* monoclinic HfS3 (space group No. 11), Rh(Hf), 1 of 8 replaced: LDA (remark: doubtful: it includes the strain energy of another functional's geometry) substitution energy 5.29 eV
* trigonal GeSb4S7 (space group No. 164): r²SCAN50 (remark: doubtful) calculated widest gap near the Fermi level 2.541 eV, calculated gap between filled and empty levels 2.541 eV
* trigonal Pb2SnS2Se (space group No. 164): HISS calculated band gap 0.55 eV
* Sc2S2BrI, two-dimensional crystal: HSE calculated widest gap near the Fermi level 2.875 eV, calculated gap between filled and empty levels 2.875 eV
* triclinic Zn3AsPO8 (space group No. 1): SCAN+rVV10 (remark: doubtful: it includes the strain energy of another functional's geometry) formation energy -1.89 eV per atom
* tetragonal Ca5Zn4Ge (space group No. 123), (110) surface plane, film thickness 5.1 Å: HSE calculated band gap 0.00 eV
* orthorhombic ErSnGe (space group No. 63): MACE-MPA-0 (machine-learned potential) formation energy -0.62 eV per atom
* 1T-NbS2: HSE06+D3(BJ) elastic constant C33 79.06 GPa, elastic constant C44 30.32 GPa, Poisson's ratio (Hill average) 0.174